Within HISS, the (010) surface of Li3SbNi2O6 (C2/m) (4.5 Å film) is found to have a largest atomic spin magnetic moment of 1.694 μB.